Simulation summary

formula, space group, theory, D(EF) [per eV per atom]
tetragonal CrFe₄Al₃, "P4/mmm, tetragonal", DFT-r2SCAN, 0.61
orthorhombic FeIr₅Al₆, "Cmmm, orthorhombic", DFT-r2SCAN, 0.11
tetragonal BaRuAgP, "P4/nmm, tetragonal", DFT-r2SCAN, 0.46
tetragonal La₂Ni₄Sn₃Sb, "P4̄m2, tetragonal", DFT-r2SCAN, 0.58
orthorhombic Sr₆MgCu₂, "Immm, orthorhombic", DFT-r2SCAN, 0.91
tetragonal ScNi₅Sb, "P4/mmm, tetragonal", DFT-r2SCAN, 0.18
orthorhombic iron monoaluminide, "Cmmm, orthorhombic", DFT-r2SCAN, 0.32
orthorhombic SrRhO₂, "Cmcm, orthorhombic", DFT-r2SCAN, 0.25
orthorhombic Ac₂Ir₅B₄, "Fmmm, orthorhombic", DFT-r2SCAN, 0.22
tetragonal Sr₂Cu₃AgSn₄, "P4̄m2, tetragonal", DFT-r2SCAN, 0.38
cubic Laves phase ThOs₂, -, DFT-r2SCAN, 0.77
triclinic IrNb₄Se₁₀, "P1̄, triclinic", r2SCAN+rVV10, 0.36